First-principles data

At the HSE06 with r²SCAN's spin-orbit shift level, PbFI/ZrNBr bilayer shows a calculated band gap E$_{g}$ of ZrNBr of 2.58 eV and a calculated band gap E$_{g}$ of PbFI of 2.77 eV.
According to HSE06 with r²SCAN's spin-orbit shift, BiOI/TeO$_{2}$ bilayer has a calculated band gap E$_{g}$ of TeO$_{2}$ of 3.67 eV and a calculated band gap E$_{g}$ of BiOI of 2.01 eV.
At the HSE06 with r²SCAN's spin-orbit shift level, MoSe$_{2}$/PtSSe bilayer shows a calculated band gap E$_{g}$ of PtSSe of 2.11 eV and a calculated band gap E$_{g}$ of MoSe$_{2}$ of 1.79 eV.
At the HSE06 with r²SCAN's spin-orbit shift level, HfS$_{2}$/PtS$_{2}$ bilayer shows a calculated band gap E$_{g}$ of PtS$_{2}$ of 2.62 eV and a calculated band gap E$_{g}$ of HfS$_{2}$ of 2.01 eV.
At the HSE06 with r²SCAN's spin-orbit shift level, PtO2 on WSeS shows a calculated band gap E$_{g}$ of WSeS of 1.90 eV and a calculated band gap E$_{g}$ of PtO$_{2}$ of 3.43 eV.
According to HSE06 with r²SCAN's spin-orbit shift, TiNBr/TeO$_{2}$ bilayer has a calculated band gap E$_{g}$ of TeO$_{2}$ of 3.67 eV and a calculated band gap E$_{g}$ of TiNBr of 1.60 eV.
According to HSE06 with r²SCAN's spin-orbit shift, PdSe$_{2}$/HfSe$_{2}$ bilayer has a calculated band gap E$_{g}$ of HfSe$_{2}$ of 1.13 eV and a calculated band gap E$_{g}$ of PdSe$_{2}$ of 2.25 eV.
At the HSE06 with r²SCAN's spin-orbit shift level, MoO$_{3}$/PdSe$_{2}$ bilayer (remark: unreliable, as it has next to no gap) shows a calculated band gap E$_{g}$ of PdSe$_{2}$ of 2.25 eV and a calculated band gap E$_{g}$ of MoO$_{3}$ of 3.04 eV.